Calculated properties

Ti3Cu4Al (space group Pmm2), zinc substituting for aluminum (Zn_{Al}), substituted fraction x = 1/4 | r2SCAN+SOC | density of states within about 0.4 eV of the Fermi level: 0.666 states/eV per atom
PdNiCuSn (space group Pmmm), silver substituting for palladium (Ag_{Pd}), 25% Ag-doped | PBEsol | density of states within about 0.4 eV of the Fermi level: 0.460 states/eV per atom
uranium(IV) oxysulfide (space group P4/nmm) | PBEsol+U+SOC (remark: doubtful) | density of states within about 0.4 eV of the Fermi level: 0.026 states/eV per atom
Al5BN3As3 (space group P3m1) | HSE12s | density of states within about 0.4 eV of the Fermi level: 0.058 states/eV per atom